Simulation summary

orthorhombic Ta₃Nb₃W₂ (Pmmm) | r2SCAN | formation energy -0.03 eV/atom
Nb14VGa (P4/mmm) | r2SCAN | formation energy -0.03 eV/atom
triclinic C₁₂H₁₆Cl₂MnN₂O₃ (P-1) | r2SCAN+rVV10 | formation energy -0.38 eV/atom
monoclinic V₈MoRu₂ (C2/m) | r2SCAN | formation energy -0.29 eV/atom